Computed values

MACE-MPA-0 (machine-learned potential) predicts that hexagonal Mn3Ni3AsP2 [P-6] has a bulk modulus B of 120 GPa.
PET-MAD-S 1.6 (machine-learned potential) predicts that hexagonal Nb5MoN6 [P-6m2] has a bulk modulus B of 246 GPa.
SevenNet-l3i5 (machine-learned potential) gives Hf4S7O [P1] a bulk modulus B of 84 GPa.
PET-OMat-S (machine-learned potential) gives orthorhombic W2MoSi6 [Fmmm] a bulk modulus B of 211 GPa.
LDA predicts that cubic MnZn3S4 [Pm-3m] has a bulk modulus B of 100 GPa.
EAM (force field) predicts that trigonal Co9Pd5 [P3m1] has a bulk modulus B of 178 GPa.
GFN1-xTB (tight binding) predicts that hexagonal NbW2Mo3S6Se6 [P-62m] has a bulk modulus B of 49 GPa.
LDA gives cubic ordered CsCd0.5Hg0.5Cl3 [Fm-3m] (remark: doubtful: the cell is unstable against strain in DFT) a bulk modulus B of 43 GPa.
PET-OMat-S (machine-learned potential) gives AlCo3 [Pm-3m] a bulk modulus B of 171 GPa.
PET-OMAD-S (machine-learned potential) gives BiSbSTe2 [Cm] a bulk modulus B of 31 GPa.
MACE-MPA-0 (machine-learned potential) predicts that monoclinic ordered Ge1.5Sn1.5N4 [Pm] has a bulk modulus B of 146 GPa.
MACE-MPA-0 (machine-learned potential) predicts that MnTiSb2 [P-3m1] has a bulk modulus B of 59 GPa.
PBE+D4 predicts that orthorhombic ordered Ga0.25Al0.75P0.25Sb0.75 [Amm2] has a bulk modulus B of 60 GPa.
MACE-MPA-0 (machine-learned potential) predicts that hexagonal YLu3Hf8Zr4 [P-6m2] has a bulk modulus B of 78 GPa.
PET-MAD-S 1.6 (machine-learned potential) gives monoclinic ZrTa5C6 [C2/m] a bulk modulus B of 247 GPa.
PBE predicts that orthorhombic ordered W0.5Mo0.5GeSi [Cmmm] has a bulk modulus B of 188 GPa.
PBE predicts that orthorhombic ordered Zn0.25Cd0.75S0.75Se0.25 [Amm2] has a bulk modulus B of 54 GPa.
SevenNet-0 (machine-learned potential) gives Ca2CrWO8 [I-4m2] a bulk modulus B of 61 GPa.
MACE-MPA-0 (machine-learned potential) predicts that triclinic ordered Sn3Mg0.5Zn0.5O4 [P1] has a bulk modulus B of 27 GPa.
MACE-MPA-0+D3(BJ) (machine-learned potential) gives InGaAlAs3 [P3m1] a bulk modulus B of 70 GPa.
PET-MAD-S 1.6+D3(BJ) (machine-learned potential) predicts that monoclinic AlNbAs2Br2 [Pm] has a bulk modulus B of 27 GPa.
rigid-ion Morse (force field) gives rhombohedral zinc metasilicate [R32] a bulk modulus B of 220 GPa. Experiment gives ZnSiO3 (clinopyroxene P21/c) a bulk modulus of 68 GPa (high-pressure phase).
r2SCAN gives rhombohedral YScGa2O6 [R3] a bulk modulus B of 187 GPa.
PBE gives rhombohedral Na3Ag2Cl5 [R-3m] a bulk modulus B of 30 GPa.
Stillinger-Weber (force field) predicts that trigonal ordered Cd0.25Hg0.25Zn0.5S [P3m1] has a bulk modulus B of 83 GPa.
rigid-ion Morse (force field) predicts that trigonal Ba3ZrSn2O9 [P-3m1] has a bulk modulus B of 161 GPa.
SevenNet-l3i5 (machine-learned potential) gives MnFeNi [P3m1] a bulk modulus B of 208 GPa.
PBE predicts that AlGa2BP4 [P-42m] has a bulk modulus B of 92 GPa.
PBE+D3(BJ) gives trigonal HfSn3Se8 [P-3m1] a bulk modulus B of 34 GPa.
PBEsol+D3 gives hexagonal ordered InTe0.5Se0.5 [P6_3mc] a bulk modulus B of 32 GPa.
PET-MAD-S 1.6 (machine-learned potential) gives rhombohedral Ag2Al5 [R-3m] a bulk modulus B of 88 GPa.
PET-OMat-S+D3(BJ) (machine-learned potential) predicts that GaAl2As2Sb [P3m1] has a bulk modulus B of 62 GPa.